formula & space group & system & functional & remark & result \\
\hline
clean Ru(0001) & - & ordered monolayer of the phosphonic acid C7H9O3P (R-PO(OH)2 → RPO3H* + ½ H2, R = benzyl), 3.17 molecules/nm², 1 per cell & optB88-vdW on rev-vdW-DF2 geometries & this kind of calculation missed its lab check; such changes were mostly too negative; noisy by about 0.05 eV & ΔΦ -1.93 eV \\
OH-terminated α-cristobalite SiO₂(101), 4.9 single SiOH/nm² & - & reaction O-Ni(iPr-amd)* + N2H4 → O-Ni(NHNH2)* + HiPr-amd (co-reactant's ligand exchange; following O-H* + Ni(iPr-amd)2 → O-Ni(iPr-amd)* + HiPr-amd; the grafted Ni is bonded to one O and one OH of the surface; iPr-amd = N,N'-diisopropylacetamidinato), periodic surface cell, 1.63 nm² & r2SCAN+rVV10 & the reference surface isn't in its lowest form; the reference surface relaxed to a lower form; the surface rearranged as it relaxed & Ni-N bond length of the newly formed bond in the product 1.77 Å \\
wurtzite AlN & P6₃mc & lithium–scandium defect pair (Li_Al–Sc_Al), charge +1, spin 3/2, about Cs symmetry, nucleus: Al with 4 N at 1.87 to 1.89 Å, 5.1 Å from the atom with the most spin, mean of 2 alike & DD-PBE0 on HSE06 geometries & the isotropic part lacks core polarization & isotropic component of the aluminum-27 hyperfine interaction -9.10 MHz; ²⁷Al dipolar hyperfine coupling b (A∥ = a_iso + 2b) 0.34 MHz \\
amorphous InGaZnO4 of low density (5.24 g/cm³) & - & mean spectrum of 8 random O atoms, defect-free, quenched sample 5, 1 eV broadening, energy scale calibrated to ZnO's measured peak & LAK with a full core hole on r2SCAN geometries & such values missed their lab check; a learned potential made the glass & O K-edge onset energy (σ = 0.25 Mb) 531.83 eV; normalized first moment of the O K-edge XAS spectrum over 528–548 eV 538.52 eV; photon energy hν of the single maximum in the O K-edge photoabsorption cross-section 534.0 eV \\